Computed values

La2GeSi3 [Imm2] by HSE06 -> calculated E_gap 0.00 eV
Gd6Y6Mg3Al10Si6O48 [R-3] by r²SCAN -> calculated E_gap 4.40 eV
trigonal B3AsP2 [P3m1] by an optimally tuned hybrid with spin-orbit coupling -> calculated E_gap 1.65 eV
tetragonal MnGa3 [P42/mnm] by r²SCAN -> calculated E_gap 0.00 eV
orthorhombic LaPd2Sn [Pmma] by r²SCAN -> calculated E_gap 0.00 eV
orthorhombic Tl11AgSr12Br24Cl12 [Imm2] by HSE06 -> calculated E_gap 4.57 eV
rhombohedral AlRhF6 [R-3] by HSE06 -> calculated E_gap 4.38 eV
tetragonal Zr2N [I41/amd] by PBEsol -> calculated E_gap 0.00 eV